glassy InGaZnO4, O atom (bonded to 1 In, 2 Ga and 1 Zn; 3.07 Å from the defect) at interstitial H (charge -1; as H on metal; nearest metals In at 1.9 Å, In at 2.2 Å, Ga at 2.6 Å, Ga at 2.6 Å and Zn at 2.8 Å) | LAK on r²SCAN geometries (remark: such values missed their lab check; a learned potential made the glass; usually not the lowest form at this charge) | C_Q(¹⁷O): -3.35 MHz
In-Ga-Zn oxide (amorphous, 4:2:3 metal atomic ratio), O atom (bonded to 1 In, 1 Ga and 2 Zn; 3.42 Å from the defect) at an O vacancy (charge +2; the missing O was bonded to 2 In and 2 Ga; nearest metals Ga at 2.3 Å, In at 2.3 Å, Ga at 2.6 Å, In at 2.6 Å and In at 3.4 Å) | HSE06 on r²SCAN geometries (remark: such values missed their lab check; a learned potential made the glass; the sign means little, as η is near 1) | C_Q(¹⁷O): 2.29 MHz
In-Ga-Zn oxide (amorphous, 5:1:6 metal atomic ratio), O atom (bonded to 1 In and 2 Zn; 2.64 Å from the defect) at an O vacancy holding one H (charge +1; as H on metal; the missing O was bonded to 2 In and 2 Zn; nearest metals Zn at 2.0 Å, In at 2.2 Å, Zn at 2.2 Å, In at 2.3 Å and Ga at 3.7 Å) | LAK on r²SCAN geometries (remark: such values missed their lab check; a learned potential made the glass) | C_Q(¹⁷O): 3.99 MHz
amorphous In-Ga-Zn oxide (In:Ga:Zn = 4:1:1), O atom (bonded to 2 In and 1 Ga; 2.73 Å from the defect) at an O vacancy holding one H (charge -1; as H on metal; the missing O was bonded to 2 In and 1 Ga; nearest metals In at 1.7 Å, In at 1.8 Å, In at 2.1 Å, In at 3.0 Å and In at 3.6 Å) | LAK on r²SCAN geometries (remark: such values missed their lab check; a learned potential made the glass; it may ionize in a larger cell; metals trap two of the electrons, and in HSE06 such forms are almost never as stable as charge +1) | C_Q(¹⁷O): -3.33 MHz
In-Ga-Zn oxide (amorphous, 1:3:2 metal atomic ratio), O atom (bonded to 1 Ga and 2 Zn; to 1 In, 1 Ga and 2 Zn without the defect; 1.90 Å from the defect) at an O vacancy holding one H (charge -1; as H on metal; the missing O was bonded to 2 Ga and 1 Zn; nearest metals Zn at 1.2 Å, Ga at 1.8 Å, Ga at 2.2 Å, Zn at 3.1 Å and Zn at 3.6 Å) | LAK on r²SCAN geometries (remark: such values missed their lab check; a learned potential made the glass; metals trap two of the electrons, and in HSE06 such forms are almost never as stable as charge +1; includes a lasting rearrangement of the glass) | C_Q(¹⁷O): 4.25 MHz
glassy Ga2O3, O atom (bonded to 3 Ga; 2.42 Å from the defect) at an O vacancy (charge 0; the missing O was bonded to 3 Ga; nearest metals Ga at 1.4 Å, Ga at 1.6 Å, Ga at 2.1 Å, Ga at 3.0 Å and Ga at 3.4 Å) | HSE06 on r²SCAN geometries (remark: such values missed their lab check; a learned potential made the glass) | C_Q(¹⁷O): 5.68 MHz
amorphous In-Ga-Zn oxide (In:Ga:Zn = 3:1:1), O atom (of a hydroxyl; neighbours Zn at 1.95 Å (which has 4 O), Zn at 2.03 Å (4 O), In at 2.18 Å (5 O); H at 0.969 Å; 0.97 Å from the defect) at interstitial H (charge -1; as a hydroxyl; nearest metals Zn at 2.3 Å, Zn at 2.5 Å, In at 2.5 Å, In at 2.8 Å and Ga at 3.0 Å) | LAK on r²SCAN geometries (remark: such values missed their lab check; a learned potential made the glass; metals trap two of the electrons, and in HSE06 such forms are almost never as stable as charge +1; includes a lasting rearrangement of the glass) | C_Q(¹⁷O): -6.58 MHz | electric field gradient asymmetry parameter: 0.13
In-Ga-Zn oxide (amorphous, 2:1:1 metal atomic ratio), O atom (bonded to 2 In and 1 Ga; to 3 In and 1 Ga without the defect; 3.51 Å from the defect) at interstitial H (charge +1; as a hydroxyl; nearest metals Ga at 2.3 Å, In at 2.4 Å, Ga at 2.5 Å, Ga at 2.8 Å and In at 3.0 Å) | r2SCAN meta-GGA (remark: such values missed their lab check; a learned potential made the glass) | C_Q(¹⁷O): -3.60 MHz | electric field gradient asymmetry parameter: 0.70
amorphous ternary oxide containing indium and gallium in a mole ratio of 1 to 1, O atom (bonded to 1 In and 2 Ga; 2.92 Å from the defect) at interstitial H (charge -1; as a hydroxyl; nearest metals Ga at 2.4 Å, In at 2.6 Å, Ga at 2.9 Å, Ga at 3.0 Å and Ga at 3.1 Å) | r2SCAN meta-GGA (remark: such values missed their lab check; a learned potential made the glass; metals trap two of the electrons, and in HSE06 such forms are almost never as stable as charge +1; includes a lasting rearrangement of the glass) | C_Q(¹⁷O): 5.74 MHz | electric field gradient asymmetry parameter: 0.46